First-principles data

| Compound | Symmetry | Method | Remark | Result |
|---|---|---|---|---|
| Pd2Al5 | C2/c | r2SCAN | - | elongation ratio of the Wulff shape 1.06; equilibrium morphology flatness 1.18; proportion of the equilibrium particle surface occupied by the dominant facet type 20 %; weighted surface energy of the Wulff shape 1.083 J/m2; ΔE_f (5 nm particle) -0.394 eV atom⁻¹; sphericity (Wulff construction) 0.93 |
| TaTeS | No. 11 | r²SCAN+rVV10 | - | elongation ratio of the Wulff shape 1.11; equilibrium morphology flatness 2.5; proportion of the equilibrium particle surface occupied by the dominant facet type 48 %; weighted surface energy of the Wulff shape 0.389 J/m2; ΔE_f (5 nm particle) -0.709 eV atom⁻¹; sphericity (Wulff construction) 0.79 |
| cubic perovskite SrCrO3 | Pm-3m | r2SCAN | - | elongation ratio of the Wulff shape 1; equilibrium morphology flatness 1; proportion of the equilibrium particle surface occupied by the dominant facet type 100 %; weighted surface energy of the Wulff shape 0.756 J/m2; ΔE_f (5 nm particle) -2.611 eV atom⁻¹; sphericity (Wulff construction) 0.95 |
| Sc3Se | No. 63 | r²SCAN+rVV10 | - | elongation ratio of the Wulff shape 1.05; equilibrium morphology flatness 1.15; proportion of the equilibrium particle surface occupied by the dominant facet type 26 %; weighted surface energy of the Wulff shape 1.275 J/m2; ΔE_f (5 nm particle) -0.704 eV atom⁻¹; sphericity (Wulff construction) 0.95 |
| La2InO2 | No. 139 | r2SCAN | - | elongation ratio of the Wulff shape 1; equilibrium morphology flatness 1.219; weighted surface energy of the Wulff shape 0.70 J/m2; ΔE_f (5 nm particle) -2.520 eV atom⁻¹ |
| Ca3Au3In | No. 62 | r²SCAN+rVV10 | - | elongation ratio of the Wulff shape 1.06; equilibrium morphology flatness 1.02; proportion of the equilibrium particle surface occupied by the dominant facet type 21 %; weighted surface energy of the Wulff shape 0.98 J/m2; ΔE_f (5 nm particle) -0.612 eV atom⁻¹; sphericity (Wulff construction) 0.97 |
| 211 MAX phase Ta2AlC | - | r2SCAN | - | elongation ratio of the Wulff shape 1.2; equilibrium morphology flatness 1; proportion of the equilibrium particle surface occupied by the dominant facet type 47 %; weighted surface energy of the Wulff shape 2.48 J/m2; ΔE_f (5 nm particle) -0.309 eV atom⁻¹; sphericity (Wulff construction) 0.93 |
| Fe13Ge2 | No. 2 | r2SCAN | - | elongation ratio of the Wulff shape 1.025; equilibrium morphology flatness 1.06; proportion of the equilibrium particle surface occupied by the dominant facet type 14 %; weighted surface energy of the Wulff shape 2.18 J/m2; ΔE_f (5 nm particle) 0.159 eV atom⁻¹; sphericity (Wulff construction) 0.96 |
| Zr4GaN2 | Cmcm | r2SCAN | - | elongation ratio of the Wulff shape 1.09; equilibrium morphology flatness 1.02; proportion of the equilibrium particle surface occupied by the dominant facet type 42 %; weighted surface energy of the Wulff shape 1.871 J/m2; ΔE_f (5 nm particle) -1.132 eV atom⁻¹; sphericity (Wulff construction) 0.92 |
| BaGa2As2 | No. 14 | r²SCAN+rVV10 | - | elongation ratio of the Wulff shape 1.02; equilibrium morphology flatness 1.245; proportion of the equilibrium particle surface occupied by the dominant facet type 53 %; weighted surface energy of the Wulff shape 0.64 J/m2; ΔE_f (5 nm particle) -0.675 eV atom⁻¹; sphericity (Wulff construction) 0.87 |
| Hf2TiC2 | No. 12 | r2SCAN | - | elongation ratio of the Wulff shape 1.09; equilibrium morphology flatness 1.02; proportion of the equilibrium particle surface occupied by the dominant facet type 35 %; weighted surface energy of the Wulff shape 2.01 J/m2; ΔE_f (5 nm particle) -0.620 eV atom⁻¹; sphericity (Wulff construction) 0.84 |
| Hf3Ir5B2 | No. 127 | r²SCAN+rVV10 | - | elongation ratio of the Wulff shape 1; equilibrium morphology flatness 1.1; proportion of the equilibrium particle surface occupied by the dominant facet type 51 %; weighted surface energy of the Wulff shape 2.564 J/m2; ΔE_f (5 nm particle) -0.601 eV atom⁻¹; sphericity (Wulff construction) 0.95 |
| HfCuSi2 | P4/nmm | r2SCAN | with most of the surface rearranged | elongation ratio of the Wulff shape 1.06; equilibrium morphology flatness 1; proportion of the equilibrium particle surface occupied by the dominant facet type 39 %; weighted surface energy of the Wulff shape 1.75 J/m2; ΔE_f (5 nm particle) -0.268 eV atom⁻¹; sphericity (Wulff construction) 0.95 |
| Co4Pd3 | No. 139 | r2SCAN | - | elongation ratio of the Wulff shape 1; equilibrium morphology flatness 1.11; proportion of the equilibrium particle surface occupied by the dominant facet type 39 %; weighted surface energy of the Wulff shape 1.81 J/m2; ΔE_f (5 nm particle) 0.210 eV atom⁻¹; sphericity (Wulff construction) 0.95 |
| Sc2SeS | No. 160 | r2SCAN | - | elongation ratio of the Wulff shape 1; equilibrium morphology flatness 1.03; weighted surface energy of the Wulff shape 0.866 J/m2; ΔE_f (5 nm particle) -1.838 eV atom⁻¹; sphericity (Wulff construction) 0.88 |
| CaEu2Zn | P4/mmm | r²SCAN+rVV10 | - | elongation ratio of the Wulff shape 1; equilibrium morphology flatness 1.19; weighted surface energy of the Wulff shape 0.709 J/m2; ΔE_f (5 nm particle) 0.038 eV atom⁻¹; sphericity (Wulff construction) 0.95 |